Simulation summary

Crystal; Symmetry; Functional; Remark; Formation enthalpy [eV per atom]
tetragonal BeMg2CdTe4; P-42m; SCAN; doubtful: it includes the strain energy of another functional's geometry; -0.7
rhombohedral SrLiCu2; R-3m; r2SCAN; -; 0.0
orthorhombic WAl2; Cmcm; PBEsol; -; -0.1
tetragonal ordered In0.5Al0.5As0.25Sb0.75; P-4m2; PBEsol; -; -0.1
trigonal SnZr3SSe7; P3m1; r2SCAN+rVV10; doubtful: it includes the strain energy of another functional's geometry; -1.3
cubic Ba4Cu; Pm-3m; WC; -; 0.0
Cu2Ga; P-3m1; MS-PBEl; -; -0.1
tetragonal Cs5AuBr4; I4/mmm; AM05; doubtful: it includes the strain energy of another functional's geometry; -1.5
rhombohedral MgZr2C; R3m; optB86b-vdW; doubtful: it includes the strain energy of another functional's geometry; -0.5
rhombohedral ordered Cd0.2Mg0.4Zn0.4Se; R3m; HSE06; -; -1.1
Fe2MnCo5Al4; I4/mmm; PBEsol; -; -0.3
orthorhombic Li3NbSe2Te2; Cmm2; GAM; -; -0.6
orthorhombic Ga2AlN2As; Imm2; PBEsol; -; -0.5
rhombohedral ordered Hg0.5Cd0.5S0.5Te0.5; R3m; HSE06; -; -0.4
cubic Cs4AuCl3; Pm-3m; MACE-MPA-0 (machine-learned potential); -; -1.6
tetragonal MgAg4Zn2Ga; P4/mmm; LDA; doubtful: it includes the strain energy of another functional's geometry; -0.1
trigonal BaAlZn2Ga2; P-3m1; r2SCAN+SOC; -; -0.2
monoclinic ordered Na0.5Li1.5BF5; C2/m; PBEsol; -; -2.9
cubic Rb2CaCdF6; Fm-3m; SevenNet-l3i5+D3(BJ) (machine-learned potential); -; -3.1
monoclinic ordered Sr2AuAs0.5P0.5; P2/m; r2SCAN; -; -1.1
stannite Cu2CdSnS4; I-42m; r2SCAN+D3(BJ)+SOC; -; -0.6
monoclinic CdPb5Se6; C2/m; mBEEF; doubtful: it includes the strain energy of another functional's geometry; -0.5
tetragonal Zr2Nb2CN3; P4mm; PET-OMAD-S (machine-learned potential); -; -1.4
Ga3Al4P3As4; R3m; PET-OMAD-S (machine-learned potential); -; -0.4